DFT results

Q: What does ωB97M-V/SMD//B3LYP-D4 give for the aqueous oxidation of the Ge-Si bond of GeH2(SiH3)-SiH3 (a cluster model of SiGe) by H2O2 with H3O⁺ (3 further explicit waters, etchant at 1 mol/L, its parts already together, one-step oxidation) (remark: this method missed its lab check)?
A: The Gibbs free energy of activation from the separated reactants, Ge–O and Si–O forming, Ge–Si and O–O breaking, 2 H transferred, T = 25 °C is 130.5 kJ/mol.

Task: estimate the PBE0-D3(BJ)/SMD//B3LYP-D4 result for Sn(OH)3–OSn(OH)3 + H3O⁺(aq) (Sn–O acid hydrolysis, SnO2 cluster model) (3 additional explicit water molecules, 1 M etchant, hydrolysis) (remark: this method missed its lab check; includes the metal's uptake of water; the metal may hold too few waters; forms with a further bridge, which can be much lower, were left out).
Answer: ΔG_TS relative to the free reactants for Sn–O bond scission at 25 °C -29.8 kJ/mol

Task: estimate the ωB97M-V/C-PCM//B3LYP-D4 result for Al–N bond scission in aqueous Al(OH)2(H2O)-NHAl(OH)2(H2O), a molecular model of AlN, by H2O with the aid of NH3 (3 additional explicit water molecules, 1 M etchant, hydrolysis) (remark: this method missed its lab check; includes the metal's uptake of water; the metal may hold too few waters; forms with a further bridge, which can be much lower, were left out).
Answer: ΔG_TS relative to the free reactants for Al–N bond scission at 25 °C 8.7 kJ/mol and relative Gibbs energy of the post-reaction complex (25 °C, separated reactants as zero) -79.1 kJ/mol